DFT results

Formula & Theory & Remark & Dissociation energy (T = 0 K) [eV] \\
\hline
dissociation of gaseous SiCl(NH$_2$)$_2$⁻ into SiCl(NH$_2$)⁻ and NH$_2$ & ωB97M-V//ωB97X-D3(BJ) & not checked against measurements & 3.97 \\
gas-phase dissociation Ta(NtBu)(NH2)3⁺ → Ta(NH2)3 + NtBu⁺ (rearranged) & ωB97M-V//ωB97X-D3(BJ) & not checked against measurements & 4.37 \\
gas-phase dissociation AlEtCl⁻ → AlCl + C2H5⁻ & ωB97M-V//ωB97X-D3(BJ) & not checked against measurements & 2.94 \\
unimolecular decomposition of the free MoSCl cation to Cl + MoS⁺ & ωB97M-V//ωB97X-D3(BJ) & not checked against measurements & 3.53 \\
the gas-phase dissociation AlH2(SMe)⁺ → AlH2⁺ + SMe & ωB97M-V//ωB97X-D3(BJ) & not checked against measurements & 1.90 \\
gas-phase release of a singly charged hydrogen cation from BH(OH)⁺ to form B(OH) & ωB97M-V//ωB97X-D3(BJ) & not checked against measurements & 8.85 \\
dissociation of gaseous NiCl(NH$_2$)⁻ into NiCl⁻ and NH$_2$ & ωB97M-V//ωB97X-D3(BJ) & not checked against measurements; a ground state's spin is unsure & 3.72 \\
the gas-phase dissociation SiHClI⁺ → SiClI + H⁺ & ωB97M-V//ωB97X-D3(BJ) & not checked against measurements & 7.89 \\